PBEsol predicts that Cs2LiAlCl6 in No. 164 has a harmonic mean of the directional hole effective masses of 2.017 mₑ, a shear modulus (VRH average) of 7.42 GPa, a Young's modulus (Voigt–Reuss–Hill average) of 18.94 GPa, an elastic constant C11 of 28.96 GPa and an elastic constant C12 of 9.55 GPa. HSE06+D3(BJ) gives YGaTe3 in Cmc21 a cell volume per atom of 32.0 Å³/atom. PBEsol predicts that Li2CaSiS4 in No. 121 has a conduction-band effective mass of 0.47 mₑ. rSCAN gives HfAg in No. 129 a near-Fermi-level density of states (DOS, window half-width ≈ 0.2 eV) of 0.512 states/eV per atom and an average band velocity magnitude at EF of 4.650 10⁵ m/s. PBEsol gives NbW2MoSi8 in No. 65 a cell volume per atom of 13.6 Å³/atom. r2SCAN predicts that Na2InBiIBr5 in No. 1 has an ε(0) of 16.6. PBEsol gives Rb2LuGaBrCl5 in P1 an enthalpy of formation of -1.86 eV atom⁻¹. revPBE0 predicts that KLiO in P4/nmm has a computed smallest direct gap of 5.435 eV. HSE06 gives TiV3NiZn in No. 139 a cell volume per atom of 13.3 Å³/atom. optB88-vdW gives InNbO4 in C2/m a computed smallest direct gap of 3.771 eV. Experimentally, unstrained Pt (Fm-3m) has a band gap of 0 eV (a metal, no gap). PBEsol predicts that face-centered cubic Pt (+2.25% biaxial strain in the (111) plane, other dimensions held) has a computed VBM–CBM gap of 0.00 eV. r2SCAN+D4 gives Na2TlBiI4Br2 in No. 1 (remark: doubtful) a conduction-band effective mass of 0.87 mₑ. r2SCAN gives Be2Hg2STe3 in No. 25 (-3% biaxial strain in the (001) plane) a cell volume per atom of 25.4 Å³/atom. HSE06 gives NbPd in No. 51 a near-Fermi-level density of states (DOS, window half-width ≈ 0.2 eV) of 0.670 states/eV per atom and an average band velocity magnitude at EF of 4.915 10⁵ m/s. r2SCAN gives MoCo2Au2 in P-3m1 a magnetization M of 0.69 μB/atom. BEEF-vdW gives La2AgCu in Fm-3m a near-Fermi-level density of states (DOS, window half-width ≈ 0.2 eV) of 1.114 states/eV per atom and an average band velocity magnitude at EF of 3.208 10⁵ m/s. MACE-MPA-0 (machine-learned potential) predicts that YAuSe2 in No. 166 has a K0 of 49 GPa. r2SCAN gives MgZn2P2 in No. 164 a harmonic mean of the directional hole effective masses of 0.316 mₑ. HSE06 gives Ag5Al in No. 123 a wavenumber of the lowest-lying optical phonon at the Brillouin zone centre (negative if imaginary) of 56.84 1/cm. HSE06 gives Hf5TiS6 in No. 189 (+2% biaxial strain in the (0001) plane) a wavenumber of the lowest-lying optical phonon at the Brillouin zone centre (negative if imaginary) of 123.8 1/cm. r2SCAN gives Nb2TiMo2 in No. 139 a ρab (phonon-limited, 300 K) of 29.55 μΩ cm, a 300 K lattice-scattering resistivity along c of 62.31 μΩ cm, an electron-phonon interaction constant lambda of 1.290 and an electron mean free path at 300 K of 2.215 nm. B3LYP gives Al3PAs2 in Imm2 a computed smallest direct gap of 2.959 eV. HSE06 gives LaYCu2Si2 in P-3m1 an enthalpy of formation of -0.73 eV atom⁻¹. PBEsol gives Si5C2Ge3 in No. 160 (at 4 GPa) (remark: without LO-TO splitting) a highest optical phonon frequency at Γ of 731 1/cm.